We ran HSE on tetragonal SnZr2 (I4/mcm, No. 140) and found that its volume is 23 Å³ per atom. When trigonal Hf3S5Se3Ti (P3m1, No. 156) is calculated with r2SCAN+rVV10, the volume is 23 Å³ per atom.